[DFT (r2SCAN)] indium gallium aluminum antimonide InGaAl₂Sb₄ (P-42m, tetragonal): formation energy from the elements = -0.24 eV per atom
[DFT (PBEsol)] YAu2AgGa2 (P-3m1): formation energy from the elements = -0.54 eV per atom
[MS1] potassium rubidium fluoride KRb₂F₃ (I4/mmm, tetragonal): formation energy from the elements = -2.41 eV per atom
[DFT (LDA)] BaNi2Ga2 (I4/mmm) (remark: doubtful: it includes the strain energy of another functional's geometry): formation energy from the elements = -0.25 eV per atom
[DFT (LDA)] MgIn2ZnF6 (Fm-3m): formation energy from the elements = -2.51 eV per atom
[hybrid DFT (HSE06)] ScHfV2P2 (I4mm): formation energy from the elements = -1.25 eV per atom
[DFT (PBEsol)] YHfIrZn (F-43m): formation energy from the elements = -0.50 eV per atom
[r²SCAN+D3(BJ)] magnesium tin antimonide MgSnSb₂ (I-42d, tetragonal) (remark: doubtful: it includes the strain energy of another functional's geometry): formation energy from the elements = -0.19 eV per atom
[DFT (r2SCAN)] niobium zirconium tantalum germanide NbZrTa₂Ge₂ (I4mm, tetragonal): formation energy from the elements = -0.56 eV per atom
[rVV10] hafnium platinum aluminum silicide Hf₃PtAl₃Si₂ (P-62m, hexagonal): formation energy from the elements = -0.62 eV per atom
[DFT (r2SCAN)] calcium phosphide CaP₂ (P2₁/m, monoclinic): formation energy from the elements = -0.86 eV per atom
[AM05] intermetallic Sc₃Cu₂Zn (P4/mmm, tetragonal): formation energy from the elements = -0.28 eV per atom
[hybrid DFT (HSE06)] hafnium titanium silicide HfTiSi (P-62m, hexagonal) (remark: doubtful: it includes the strain energy of another functional's geometry): formation energy from the elements = -0.83 eV per atom
[hybrid DFT (HSE06)] Ta10SiGe (C2/m): formation energy from the elements = -0.19 eV per atom
[DFT (PBEsol)] intermetallic CaNiPt₂Al₂ (Cmmm, orthorhombic): formation energy from the elements = -0.88 eV per atom
[PBEsol+D3(BJ)] Cu₂BrI (P4₂cm, tetragonal): formation energy from the elements = -0.19 eV per atom
[r²SCAN+SOC] BeCuAgGeTe₄ (I-4, tetragonal): formation energy from the elements = -0.15 eV per atom
[DFT (LDA)] LaCuGa2 (R-3m) (remark: doubtful: it includes the strain energy of another functional's geometry): formation energy from the elements = -0.48 eV per atom
[WC] Mo₄InC₂As (P-6m2, hexagonal): formation energy from the elements = -0.12 eV per atom
[OFR2] intermetallic Ca₃YAl₈ (P3m1, trigonal) (remark: doubtful: it includes the strain energy of another functional's geometry): formation energy from the elements = -0.38 eV per atom
[DFT (PBEsol)] magnesium zinc oxide MgZn₃O₄ (Cmmm, orthorhombic): formation energy from the elements = -1.74 eV per atom
[AM05] lithium cadmium titanium carbide LiCd₂Ti₆C₃ (Cm, monoclinic) (remark: doubtful: it includes the strain energy of another functional's geometry): formation energy from the elements = -0.52 eV per atom
[DFT (PBEsol)] HfZrC2 (Pmmn): formation energy from the elements = -0.97 eV per atom
[rev-vdW-DF2] Hf3ZrRh2 (P4/mmm): formation energy from the elements = -0.60 eV per atom
[DFT (r2SCAN)] titanium tantalum germanide Ti₂TaGe₆ (C222, orthorhombic): formation energy from the elements = -0.34 eV per atom
[DFT (PBEsol)] tantalum vanadium carbide TaV₅C₃ (R3, rhombohedral): formation energy from the elements = -0.53 eV per atom
[DFT (r2SCAN)] Zr2AgCu (P4mm): formation energy from the elements = -0.11 eV per atom
[DFT (r2SCAN)] PtCu2Al2 (Cm): formation energy from the elements = -0.54 eV per atom
[vdW-DF-cx] Hf2SnS2Se4 (P3m1) (remark: doubtful: it includes the strain energy of another functional's geometry): formation energy from the elements = -1.18 eV per atom
[DFT (PBEsol)] intermetallic Zr₂WNi (P4/mmm, tetragonal): formation energy from the elements = -0.13 eV per atom
[PET-OMat-S (machine-learned potential)] silver aluminum gallium sulfide Ag₂AlGaS₄ (I-4, tetragonal): formation energy from the elements = -0.64 eV per atom
[PET-OMat-S (machine-learned potential)] intermetallic Nb₃Ru₆Mn₂Fe (Immm, orthorhombic): formation energy from the elements = -0.13 eV per atom